Task: estimate the PET-OMat-S (machine-learned potential) result for In3ScO6 in R-3 (+5.4% shear strain between [11-20] and [0001]).
Answer: strain energy 7.412 meV/atom and shear stress σ_s 3.285 GPa

Q: What does PBEsol give for GaInMgO4 in R3m (-1.6% (0001) biaxial strain)?
A: The strain energy is 5.423 meV/atom and the average in-plane stress (σ_xx + σ_yy)/2 (tensile > 0) is -4.593 GPa.

Task: estimate the SevenNet-l3i5 (machine-learned potential) result for RuY in Pm-3m ([111] axis strained uniaxially by -1.5%).
Answer: strain energy 0.639 meV/atom and σ (uniaxial, tension positive) -0.681 GPa

Q: What does PBEsol give for Cd2Hg2MgTe5 in I-4m2 ([001] axis strained uniaxially by +1%)?
A: The strain energy is 0.230 meV/atom and the σ (uniaxial, tension positive) is 0.224 GPa.

Task: estimate the PET-OMat-S (machine-learned potential) result for Ge7Si2Sn3 in Cm (+1% (010) biaxial strain).
Answer: strain energy 1.742 meV/atom and average in-plane stress (σ_xx + σ_yy)/2 (tensile > 0) 1.061 GPa

Q: What does r2SCAN give for CN4Si2 in Aea2 ([010] axis strained uniaxially by +1%)?
A: The strain energy is 1.612 meV/atom and the σ (uniaxial, tension positive) is 3.936 GPa.

Task: estimate the CHGNet 0.3.0 (machine-learned potential) result for rhombohedral BaBiO3 in R-3 (-3% uniaxial strain along [0001], other dimensions held).
Answer: strain energy 5.972 meV/atom and σ (uniaxial, tension positive) -3.926 GPa

Task: estimate the r2SCAN result for AlIn3N5Sc in Imm2 (+3% (001) biaxial strain).
Answer: strain energy 10.18 meV/atom and average in-plane stress (σ_xx + σ_yy)/2 (tensile > 0) 3.709 GPa